Computed values

vitreous SiO2, one CH4 molecule, TS geometry at one supercell's bottleneck, ringed by 8 Si and 8 O atoms and centred 2.02 Å from the nearest atom of the empty host, with a closest H–O contact of 2.14 Å
functional: r2SCAN+rVV10
remark: a learned potential made the glass
QTAIM charge of the molecule: 0.01 e
max. bond length (molecule): 1.086 Å
largest atomic displacement u_max (glass atoms only): 0.75 Å
strain energy stored in the glass: 0.82 eV